Task: estimate the HSE06 result for a (0 1 0)-oriented Mg2Zn3SSe4 surface in Cm, #8 (4.0 Å thick layer).
Answer: calculated lowest direct band-gap energy E_dir 3.780 eV

Task: estimate the LAK result for a 2D form of SiSSe in P2_1/c, #14 (1-layer).
Answer: calculated lowest direct band-gap energy E_dir 3.698 eV

Q: What does HISS give for a (0 1 0)-oriented Pb5S2SeTe2 surface in C2/m, #12 (4.4 Å thick layer)?
A: The calculated lowest direct band-gap energy E_dir is 2.119 eV.

Q: What does HISS give for a (0 0 1)-oriented surface of dicalcium silicate (Ca2SiO4) in C2/c, #15 (8.9 Å thick layer)?
A: The calculated lowest direct band-gap energy E_dir is 6.293 eV.

Task: estimate the GAM result for a (1 0 0)-oriented Ag2SnS2Te surface in Cmc2_1, #36 (6.1 Å thick layer).
Answer: calculated lowest direct band-gap energy E_dir 1.628 eV

Task: estimate the HSE06 result for InBiSe2 in R3m, #160.
Answer: calculated lowest direct band-gap energy E_dir 0.818 eV

Task: estimate the rMS-RPBEl result for a (1 0 0)-oriented surface of gallium diiodide (GaI2) in C2, #5 (20.6 Å thick layer).
Answer: calculated lowest direct band-gap energy E_dir 2.790 eV

Q: What does sX-LDA give for a 2D form of SnPtO4 in C2/m, #12 (2-layer stack)?
A: The calculated lowest direct band-gap energy E_dir is 3.938 eV.

Q: What does SCAN give for Ca2PdH4 in I4/mmm, #139?
A: The calculated lowest direct band-gap energy E_dir is 0.872 eV.

Q: What does LDA give for Ag2TeCl6 in R-3, #148?
A: The calculated lowest direct band-gap energy E_dir is 2.284 eV.

Task: estimate the HSE06 result for PbZrO3 in P21/c.
Answer: calculated lowest direct band-gap energy E_dir 4.117 eV

Q: What does HSE03 give for LiBiF4 in I4_1/a, #88?
A: The calculated lowest direct band-gap energy E_dir is 6.301 eV.

Q: What does r²SCAN give for Rb2MgCdF6 in Fm-3m, #225?
A: The calculated lowest direct band-gap energy E_dir is 6.037 eV.

Task: estimate the TASK result for a (11-20)-oriented RbIrTe2 surface in R-3m, #166 (8.2 Å thick layer).
Answer: calculated lowest direct band-gap energy E_dir 0.741 eV

Q: What does HSE12 give for a (10-10)-oriented CsKNa2Te2 surface in P-3m1, #164 (13.9 Å thick layer)?
A: The calculated lowest direct band-gap energy E_dir is 2.209 eV.

Task: estimate the r²SCAN result for In4AlPSb4 in Imm2 (remark: doubtful: the gap is so narrow that the bands may be crossed or inverted).
Answer: calculated lowest direct band-gap energy E_dir 0.187 eV

Task: estimate the HSE06+D3 result for a 2D form of Pt2S3Se in Cm, #8 (2-layer stack).
Answer: calculated lowest direct band-gap energy E_dir 1.959 eV

Q: What does mBEEF give for a (10-10)-oriented Rb3HCl2 surface in P-3m1, #164 (11.7 Å thick layer)?
A: The calculated lowest direct band-gap energy E_dir is 3.130 eV.

Q: What does HSE06 give for Sc4TiO4Se4 in C2/m?
A: The calculated lowest direct band-gap energy E_dir is 0.790 eV.

Task: estimate the TM result for the (010) surface of ZnTiO3 in P-1 (9.7 Å film).
Answer: calculated lowest direct band-gap energy E_dir 3.434 eV
In the lab, bulk ZnTiO3 (R-3) shows a band gap of 3.06 eV.

Q: What does SCAN+rVV10 give for a (11-20)-oriented Sc2PAs surface in R-3m, #166 (3.8 Å thick layer)?
A: The calculated lowest direct band-gap energy E_dir is 1.317 eV.

Task: estimate the HSEsol+SOC result for a thin (101)-oriented layer of Sr2Sb2Te (ca. 12 Å thick, in the ordered crystal's own setting, outermost Sb sites occupied by Bi).
Answer: calculated lowest direct band-gap energy E_dir 0.373 eV

Task: estimate the HSE06 result for a (0 1 0)-oriented Ag2Zn2TeO6 surface in C2/m, #12 (13.8 Å thick layer).
Answer: calculated lowest direct band-gap energy E_dir 2.417 eV

Task: estimate the LDA result for a (0 1 0)-oriented PbCd2ZnSe4 surface in Cm, #8 (8.5 Å thick layer).
Answer: calculated lowest direct band-gap energy E_dir 1.325 eV

Task: estimate the HSE06@PBE result for a (0 0 1)-oriented tetragonal barium tungstate surface (9.4 Å thick layer).
Answer: calculated lowest direct band-gap energy E_dir 6.335 eV

Q: What does HSE06 give for a (1 0 0)-oriented perovskite calcium stannate surface (11.4 Å thick layer)?
A: The calculated lowest direct band-gap energy E_dir is 3.241 eV.

Task: estimate the r2SCAN+rVV10 result for a (1 0 0)-oriented Cd2SeTe surface in Pmn2_1, #31 (4.5 Å thick layer).
Answer: calculated lowest direct band-gap energy E_dir 2.303 eV

Q: What does HISS give for the (100) surface of Rb2CdSnTe4 in I-42m (13.1 Å film)?
A: The calculated lowest direct band-gap energy E_dir is 2.173 eV.

Q: What does MS-PBEl give for the (100) surface of SiGe in C2 (7.9 Å film, hydrogen-capped)?
A: The calculated lowest direct band-gap energy E_dir is 2.385 eV.

Q: What does HISS give for Pb4CdTe5 in C2/m, #12?
A: The calculated lowest direct band-gap energy E_dir is 1.310 eV and the directional harmonic mean hole mass ⟨1/m_h*⟩⁻¹ is 0.191 mₑ.

Q: What does HISS give for LaCoN3 in C2/m, #12?
A: The calculated lowest direct band-gap energy E_dir is 2.163 eV.

Q: What does r2SCAN+rVV10 give for a 2D form of W2SeTe3 in Cm, #8 (2-layer stack)?
A: The calculated lowest direct band-gap energy E_dir is 1.005 eV.